Simulation summary

| compound | case | method | remark | initial-state O 1s binding-energy shift (relative to its element's mean in the defect-free film) [eV] | initial-state O 1s binding-energy shift (relative to the same atom without the defect) [eV] |
|---|---|---|---|---|---|
| low-density a-InGaZnO4 (ρ = 5.53 g/cm³) | O atom (bonded to 2 Ga and 1 Zn; 3.26 Å from the defect) at interstitial H (charge -1; as a hydroxyl; nearest metals Ga at 2.3 Å, Zn at 2.6 Å, In at 2.8 Å, In at 2.8 Å and Zn at 2.9 Å) | DFT-r2SCAN | not checked against measurements; a learned potential made the glass; it may ionize in a larger cell; metals trap two of the electrons, and in HSE06 such forms are almost never as stable as charge +1; includes a lasting rearrangement of the glass; without the cell's charged background, about 0.2 eV higher per unit of positive charge; with the core hole its sign may differ | -0.17 | -0.31 |